Calculated properties

We ran HSE06 on r2SCAN geometries on an In atom (neighbours O at 2.12, 2.13, 2.20 and 2.21 Å; nearest metal Zn at 3.02 Å; 1.86 Å from the defect) with the most spin in its sphere at an O vacancy (charge +1; the missing O was bonded to 2 In and 1 Zn; nearest metals In at 1.9 Å, In at 2.0 Å, Zn at 2.1 Å, Zn at 3.4 Å and Zn at 3.4 Å) in amorphous oxide of In and Zn in the atomic ratio 1:1 (remark: not checked against measurements; a learned potential made the glass; it may ionize in a larger cell; this method's Ga and In couplings were 30 to 70% too small in two measured radicals; the isotropic part lacks core polarization; this form is never the stable one in HSE06) and found that its isotropic part of the ¹¹⁵In hyperfine tensor is 3217 MHz, its A_min(¹¹⁵In) (hyperfine principal value of smallest magnitude) is 3141 MHz, its second-strongest principal hyperfine coupling to the indium-115 nucleus is 3143 MHz and its ¹¹⁵In HFCC (largest-magnitude principal component) is 3365 MHz.

We ran r²SCAN on an In atom (neighbours O at 2.10, 2.27, 2.35 and 2.48 Å; nearest metal Zn at 3.13 Å; 1.5 Å from the defect) with the most spin in its sphere at an O vacancy (charge +1; the missing O was bonded to 1 In, 1 Ga and 1 Zn; nearest metals In at 1.5 Å, Zn at 2.1 Å, Zn at 2.8 Å, Ga at 3.2 Å and Ga at 3.4 Å) in amorphous In-Ga-Zn-O (In:Ga:Zn = 4:2:3) (remark: not checked against measurements; a learned potential made the glass; this method's Ga and In couplings were 30 to 70% too small in two measured radicals; the isotropic part lacks core polarization; this form is never the stable one in HSE06) and found that its isotropic part of the ¹¹⁵In hyperfine tensor is 5529 MHz, its A_min(¹¹⁵In) (hyperfine principal value of smallest magnitude) is 5460 MHz, its second-strongest principal hyperfine coupling to the indium-115 nucleus is 5462 MHz and its ¹¹⁵In HFCC (largest-magnitude principal component) is 5665 MHz.

We ran LAK on r2SCAN geometries on an In atom (neighbours O at 2.10, 2.13, 2.16, 2.17 and 2.37 Å; nearest metal Zn at 3.14 Å; 4.16 Å from the defect) at an O vacancy (charge +1; the missing O was bonded to 3 In and 1 Zn; nearest metals Zn at 1.8 Å, In at 2.1 Å, In at 2.2 Å, In at 2.8 Å and Zn at 3.0 Å) in amorphous In-Ga-Zn-O (In:Ga:Zn = 5:1:3) (remark: not checked against measurements; a learned potential made the glass; it may ionize in a larger cell; the isotropic part lacks core polarization; this form is never the stable one in HSE06) and found that its isotropic part of the ¹¹⁵In hyperfine tensor is 137 MHz, its A_min(¹¹⁵In) (hyperfine principal value of smallest magnitude) is 136 MHz, its second-strongest principal hyperfine coupling to the indium-115 nucleus is 136 MHz and its ¹¹⁵In HFCC (largest-magnitude principal component) is 140 MHz.

We ran HSE06 on r2SCAN geometries on an In atom (neighbours O at 2.07, 2.10, 2.16, 2.21, 2.41 and 2.47 Å; nearest metal Ga at 2.88 Å; 4.02 Å from the defect) at an O vacancy (charge +1; the missing O was bonded to 1 In and 2 Ga; nearest metals Ga at 1.7 Å, In at 2.1 Å, Ga at 2.5 Å, In at 3.1 Å and Ga at 3.6 Å) in amorphous oxide of In and Ga in the atomic ratio 1:2 (remark: not checked against measurements; a learned potential made the glass; this method's Ga and In couplings were 30 to 70% too small in two measured radicals; the isotropic part lacks core polarization; this form is never the stable one in HSE06) and found that its isotropic part of the ¹¹⁵In hyperfine tensor is 106 MHz, its A_min(¹¹⁵In) (hyperfine principal value of smallest magnitude) is 104 MHz, its second-strongest principal hyperfine coupling to the indium-115 nucleus is 104 MHz and its ¹¹⁵In HFCC (largest-magnitude principal component) is 110 MHz.

We ran LAK on r2SCAN geometries on an In atom (neighbours O at 2.09, 2.16, 2.19 and 2.32 Å; nearest metal Zn at 3.16 Å; 2.14 Å from the defect) with the most spin in its sphere at an O vacancy (charge +1; the missing O was bonded to 1 In and 3 Zn; nearest metals In at 2.1 Å, Zn at 2.2 Å, Zn at 2.5 Å, Zn at 2.7 Å and Zn at 3.3 Å) in amorphous In-Ga-Zn oxide (In:Ga:Zn = 3:1:1) (remark: not checked against measurements; a learned potential made the glass; it may ionize in a larger cell; the isotropic part lacks core polarization; this form is never the stable one in HSE06) and found that its isotropic part of the ¹¹⁵In hyperfine tensor is 4065 MHz, its A_min(¹¹⁵In) (hyperfine principal value of smallest magnitude) is 4005 MHz, its second-strongest principal hyperfine coupling to the indium-115 nucleus is 4014 MHz and its ¹¹⁵In HFCC (largest-magnitude principal component) is 4175 MHz.

When an In atom (neighbours O at 2.14, 2.14, 2.17, 2.25, 2.28 and 2.47 Å; nearest metal Zn at 3.02 Å; 5.07 Å from the defect) at an O vacancy (charge +1; the missing O was bonded to 1 In and 2 Ga; nearest metals Ga at 1.7 Å, In at 2.2 Å, Ga at 2.5 Å, Zn at 3.0 Å and Ga at 3.5 Å) in low-density amorphous structure of InGaZnO₄ at 5.53 grams per cubic centimetre is calculated with r²SCAN (remark: not checked against measurements; a learned potential made the glass; it may ionize in a larger cell; this method's Ga and In couplings were 30 to 70% too small in two measured radicals; the isotropic part lacks core polarization; this form is never the stable one in HSE06), the isotropic part of the ¹¹⁵In hyperfine tensor is 55.2 MHz, the A_min(¹¹⁵In) (hyperfine principal value of smallest magnitude) is 54.0 MHz, the second-strongest principal hyperfine coupling to the indium-115 nucleus is 54.1 MHz and the ¹¹⁵In HFCC (largest-magnitude principal component) is 57.5 MHz.

When an In atom (neighbours O at 2.14, 2.17, 2.30 and 2.33 Å; nearest metal Zn at 2.86 Å; 2.98 Å from the defect) with the most spin in its sphere at an O vacancy (charge +1; the missing O was bonded to 3 In; nearest metals In at 2.3 Å, In at 2.4 Å, In at 2.8 Å, In at 3.0 Å and In at 3.2 Å) in amorphous In-Zn oxide (In:Zn = 5:1) is calculated with HSE06 on r2SCAN geometries (remark: not checked against measurements; a learned potential made the glass; it may ionize in a larger cell; this method's Ga and In couplings were 30 to 70% too small in two measured radicals; the isotropic part lacks core polarization; this form is never the stable one in HSE06), the isotropic part of the ¹¹⁵In hyperfine tensor is 4497 MHz, the A_min(¹¹⁵In) (hyperfine principal value of smallest magnitude) is 4432 MHz, the second-strongest principal hyperfine coupling to the indium-115 nucleus is 4433 MHz and the ¹¹⁵In HFCC (largest-magnitude principal component) is 4627 MHz.

When an In atom (neighbours O at 2.11, 2.15, 2.17, 2.19 and 2.20 Å; H at 2.39 Å; nearest metal In at 3.28 Å; 2.39 Å from the defect) at interstitial H (charge 0; as H on metal; nearest metals Zn at 1.7 Å, In at 2.4 Å, Zn at 2.8 Å, In at 2.9 Å and Zn at 3.1 Å) in amorphous In-Zn oxide (In:Zn = 1:2) is calculated with LAK on r2SCAN geometries (remark: a learned potential made the glass; the structure isn't a minimum in HSE06; the isotropic part lacks core polarization; this form is never the stable one in HSE06), the isotropic part of the ¹¹⁵In hyperfine tensor is -93.0 MHz, the A_min(¹¹⁵In) (hyperfine principal value of smallest magnitude) is -83.0 MHz, the second-strongest principal hyperfine coupling to the indium-115 nucleus is -98.0 MHz and the ¹¹⁵In HFCC (largest-magnitude principal component) is -98.0 MHz.

When an In atom (neighbours O at 2.10, 2.11, 2.13, 2.15 and 2.22 Å; nearest metal In at 3.18 Å; 2.35 Å from the defect) at an O vacancy (charge +1; the missing O was bonded to 4 In; nearest metals In at 2.2 Å, In at 2.2 Å, In at 2.3 Å, In at 2.3 Å and In at 3.4 Å) in amorphous In-Ga-Zn-O (In:Ga:Zn = 10:1:1) is calculated with LAK on r2SCAN geometries (remark: not checked against measurements; a learned potential made the glass; it may ionize in a larger cell; the isotropic part lacks core polarization; this form is never the stable one in HSE06), the isotropic part of the ¹¹⁵In hyperfine tensor is 191 MHz, the A_min(¹¹⁵In) (hyperfine principal value of smallest magnitude) is 180 MHz, the second-strongest principal hyperfine coupling to the indium-115 nucleus is 181 MHz and the ¹¹⁵In HFCC (largest-magnitude principal component) is 211 MHz.

We ran LAK on r2SCAN geometries on an In atom (neighbours O at 2.07, 2.12, 2.12, 2.16 and 2.20 Å; nearest metal Zn at 3.04 Å; 4.13 Å from the defect) at interstitial H (charge 0; as H on metal; nearest metals Zn at 1.7 Å, In at 2.1 Å, Zn at 2.6 Å, In at 2.8 Å and In at 3.0 Å) in amorphous In-Ga-Zn-O (In:Ga:Zn = 2:1:1) (remark: a learned potential made the glass; the structure isn't a minimum in HSE06; the isotropic part lacks core polarization; this form is never the stable one in HSE06) and found that its isotropic part of the ¹¹⁵In hyperfine tensor is -56.5 MHz, its A_min(¹¹⁵In) (hyperfine principal value of smallest magnitude) is -55.6 MHz, its second-strongest principal hyperfine coupling to the indium-115 nucleus is -56.6 MHz and its ¹¹⁵In HFCC (largest-magnitude principal component) is -57.2 MHz.

When an In atom (neighbours O at 2.09, 2.14, 2.20, 2.21 and 2.41 Å; nearest metal Zn at 3.12 Å; 2.09 Å from the defect) at an O vacancy (charge +1; the missing O was bonded to 2 In and 2 Zn; nearest metals Zn at 1.8 Å, In at 2.1 Å, Zn at 2.2 Å, In at 2.9 Å and Zn at 3.0 Å) in amorphous oxide of In and Zn in the atomic ratio 1:3 is calculated with HSE06 on r2SCAN geometries (remark: not checked against measurements; a learned potential made the glass; it may ionize in a larger cell; this method's Ga and In couplings were 30 to 70% too small in two measured radicals; the isotropic part lacks core polarization; this form is never the stable one in HSE06), the isotropic part of the ¹¹⁵In hyperfine tensor is 1295 MHz, the A_min(¹¹⁵In) (hyperfine principal value of smallest magnitude) is 1250 MHz, the second-strongest principal hyperfine coupling to the indium-115 nucleus is 1253 MHz and the ¹¹⁵In HFCC (largest-magnitude principal component) is 1381 MHz.

When an In atom (neighbours O at 2.13, 2.13, 2.21, 2.21 and 2.30 Å; nearest metal Ga at 3.12 Å; 4.55 Å from the defect) at an O vacancy (charge +1; the missing O was bonded to 3 Ga; nearest metals Ga at 1.8 Å, Ga at 2.5 Å, Ga at 2.7 Å, In at 3.0 Å and Ga at 3.3 Å) in amorphous In-Ga oxide (In:Ga = 1:1) is calculated with HSE06 on r2SCAN geometries (remark: not checked against measurements; a learned potential made the glass; it may ionize in a larger cell; this method's Ga and In couplings were 30 to 70% too small in two measured radicals; the isotropic part lacks core polarization; this form is never the stable one in HSE06), the isotropic part of the ¹¹⁵In hyperfine tensor is 119 MHz, the A_min(¹¹⁵In) (hyperfine principal value of smallest magnitude) is 119 MHz, the second-strongest principal hyperfine coupling to the indium-115 nucleus is 119 MHz and the ¹¹⁵In HFCC (largest-magnitude principal component) is 121 MHz.

When an In atom (neighbours O at 2.15, 2.22, 2.25, 2.26, 2.28 and 2.31 Å; nearest metal In at 3.31 Å; 4.7 Å from the defect) at an O vacancy (charge +1; the missing O was bonded to 3 In and 1 Ga; nearest metals Ga at 1.9 Å, In at 2.1 Å, In at 2.4 Å, In at 2.5 Å and In at 3.7 Å) in amorphous oxide of In and Ga in the atomic ratio 3:1 is calculated with r²SCAN (remark: not checked against measurements; a learned potential made the glass; this method's Ga and In couplings were 30 to 70% too small in two measured radicals; the isotropic part lacks core polarization; this form is never the stable one in HSE06), the isotropic part of the ¹¹⁵In hyperfine tensor is 110 MHz, the A_min(¹¹⁵In) (hyperfine principal value of smallest magnitude) is 105 MHz, the second-strongest principal hyperfine coupling to the indium-115 nucleus is 106 MHz and the ¹¹⁵In HFCC (largest-magnitude principal component) is 118 MHz.

We ran r²SCAN on an In atom (neighbours O at 2.13, 2.17, 2.28, 2.29 and 2.30 Å; nearest metal Ga at 3.08 Å; 1.85 Å from the defect) with the most spin in its sphere at an O vacancy (charge +1; the missing O was bonded to 2 In and 2 Zn; nearest metals In at 1.9 Å, In at 2.3 Å, Zn at 2.3 Å, Zn at 2.4 Å and Zn at 3.4 Å) in amorphous In-Ga-Zn oxide (In:Ga:Zn = 1:3:2) (remark: not checked against measurements; a learned potential made the glass; this method's Ga and In couplings were 30 to 70% too small in two measured radicals; the isotropic part lacks core polarization; this form is never the stable one in HSE06) and found that its isotropic part of the ¹¹⁵In hyperfine tensor is 3681 MHz, its A_min(¹¹⁵In) (hyperfine principal value of smallest magnitude) is 3621 MHz, its second-strongest principal hyperfine coupling to the indium-115 nucleus is 3622 MHz and its ¹¹⁵In HFCC (largest-magnitude principal component) is 3799 MHz.

When the metal with the most spin at an O vacancy (charge +1) in amorphous In-Ga-Zn-O (In:Ga:Zn = 2:1:3) is calculated with HSE06 on r2SCAN geometries (remark: not checked against measurements; a learned potential made the glass; this method's Ga and In couplings were 30 to 70% too small in two measured radicals; the isotropic part lacks core polarization; such forms are almost never the stable ones; some sites may ionize in a larger cell; some sites aren't minima in HSE06), the isotropic ¹¹⁵In hyperfine coupling (mean over 10 sites where that is In) is 3615 MHz, the ¹¹⁵In contact hyperfine constant (min over sites where that atom is In, N = 10) is 2306 MHz, the isotropic part of the ¹¹⁵In hyperfine tensor (highest across 10 sites where the atom concerned is In) is 5116 MHz and the scatter (1σ) of the isotropic ¹¹⁵In hyperfine coupling (over 10 sites where that is In) is 916 MHz.

When an In atom (neighbours O at 2.07, 2.14, 2.15 and 2.22 Å; nearest metal Ga at 3.05 Å; 2.13 Å from the defect) with the most spin in its sphere at an O vacancy (charge +1; the missing O was bonded to 4 In; nearest metals In at 2.1 Å, In at 2.2 Å, In at 2.4 Å, In at 2.5 Å and Ga at 3.4 Å) in amorphous oxide of In and Ga in the atomic ratio 2:1 is calculated with r²SCAN (remark: not checked against measurements; a learned potential made the glass; it may ionize in a larger cell; this method's Ga and In couplings were 30 to 70% too small in two measured radicals; the isotropic part lacks core polarization; this form is never the stable one in HSE06), the isotropic part of the ¹¹⁵In hyperfine tensor is 1479 MHz, the A_min(¹¹⁵In) (hyperfine principal value of smallest magnitude) is 1445 MHz, the second-strongest principal hyperfine coupling to the indium-115 nucleus is 1447 MHz and the ¹¹⁵In HFCC (largest-magnitude principal component) is 1544 MHz.